DFT results

compound	symmetry	theory	remark	N(E) within ~0.2 eV of EF [states/eV per atom]
Hf4ZnAlO2	#187	revTPSS	-	0.740
La2AgAl7	P-4m2	rev-vdW-DF2	-	0.319
Mg4RhNi	#97	vdW-DF3-opt2	doubtful	0.454
ZrTe2	P63mc	rMS-RPBEl	-	0.302